a-In-Zn-O (cation ratio In:Zn = 5:1), O atom (bonded to 3 In and 1 Zn; 3.42 Å from the defect) at interstitial H (charge +1; as a hydroxyl; nearest metals Zn at 2.4 Å, In at 2.6 Å, In at 2.7 Å, In at 2.8 Å and Zn at 2.8 Å) by HSE06 on r2SCAN geometries (remark: such values missed their lab check; a learned potential made the glass) => quadrupole coupling C_Q of ¹⁷O -0.84 MHz
ferroelectric LiTaO₃ (space group R3c), Co_Ta center by HSE06 (remark: a charge may not be stable; a further charge may be stable; this method missed its lab check) => highest stable charge 4 e
MoF₅(a) → MoF₄(a) + F(a) on the Mo(110) surface with a preadsorbed oxygen density of 10.7 atoms/nm², surface cell area 1.12 nm² by rev-vdW-DF2 (remark: the layer has a lower arrangement that the search missed; the barrier may be too high, as the path starts above the reactants' lowest state; the layer rearranges into a higher form than its reference, and a lower one may exist) => Mo-F distance in the transition state (breaking bond) 2.66 Å, magnitude of the transition state's imaginary frequency (rigid slab) 84 cm-1, net Bader charge on the adsorbate in the transition state -1.18 e, zero-point correction to the forward barrier -0.01 eV
gaseous Dy2C20Cl2H20 in the saturated vapor over solid Dy(C5H5)2Cl, chain structure, space group P212121, 4 formula units per primitive cell by r2SCAN-D4//rev-vdW-DF2 (remark: the same calculation in rev-vdW-DF2 missed its lab check on differences between like compounds; melting and decomposition are ignored; this method overstates metal-organics' vapor pressures, on average over tenfold; a very soft mode may overstate the entropy and pressure) => mole fraction (at the temperature where the vapor pressure is 1 Torr) 1
Ru1 Si1 (space group Pm3̄m), vacancy-mediated migration of Rh, substituting for Ru, as a complex with a vacant Ru site by r2SCAN (remark: not checked against measurements; an upper bound; sensitive to the numerical settings; activation energies built on it missed their lab check) => migration barrier (in all three dimensions) 4.27 eV, top of the highest hop in which the guest moves (above the lowest guest-vacancy pair) 3.21 eV
monoclinic HfO₂ (space group P2₁/c), (Ta_Hf–N_O) defect complex, O site with 3 Hf ligands, mean bond length 2.08 Å, net spin moment 0 μB when the charge is +2 and 1 μB when it is +1 by HISS (remark: one charge is never the lowest (negative U); a lower electronic state was found; the carrier changes its orbital on the way; one vibration describes it poorly; the host also self-traps holes; such barriers missed their lab check, and real ones can be far lower) => classical capture barrier from the configuration-coordinate curves (hole capture at charge +1) 0.25 eV, Marcus capture barrier (hole capture at charge +1) 0.13 eV
third intermediate in the aqueous cleavage of the Si-N bond of Si(OH)F2-NHSiH3 (a cluster model of silicon nitride) by HF2⁻ with NH4⁺, 3 further explicit waters, etchant at 1 mol/L, its parts already together, associative path; at this point: adduct by B3LYP-D4/C-PCM => Si-N distance (bond to the leaving group) 1.952 Å
the aqueous cleavage of the Si-H bond of Si-H on the dimer of a nine-atom cage cut from Si(100) and capped with H (a cluster model of silicon) by HF with H3O⁺, 3 further explicit waters, etchant at 1 mol/L, its parts already together, direct path with no adduct by B3LYP-D4/C-PCM (remark: this method missed its lab check) => Gibbs energy rise at 25 °C (between the two points that set ωB97M-V's barrier) 154.7 kJ/mol
O diffusion along the Σ5 (210)[001] symmetric tilt grain boundary in fcc Cu by PBEsol (remark: the same calculation in r2SCAN missed its lab check) => energy of the substitutional O above the most stable state of O there 0.25 eV, energy of the interstitial O above the most stable state of O there 0.00 eV
a bilayer of GaSe-type GaInS2 (S-Ga-In-S from the bottom) on SnSe2 sliding from AbC AbbA to AbC BccB stacking, sites lettered from the bottom, anions in capitals, strained to a common lattice by LDA (remark: not checked against measurements) => peak interlayer shear stress (out of AbC AbbA stacking) 413 MPa
zinc-blende CdTe (space group F-43m), Sc on Cd's site, charge +1 by r2SCAN => Bader charge of Te (mean over 4 atoms 2.8 Å from the defect's centre) -0.81 e, Bader charge of Cd (mean over 11 atoms 4.7 Å from the defect's centre) 0.60 e
hydroxylated MgO(111), with 13.1 bridging OH per nm², recoil ejection of OH from the surface, kick along the outward normal to the group OH as a whole, which has 3 O-Mg bonds to the surface and whose O lies 0.96 Å below the highest atom, 0.91 nm² cell at 0 K by HSE06 on r2SCAN geometries (remark: not checked against measurements) => frozen-atom removal energy (to take neutral OH far away with every atom frozen) 5.77 eV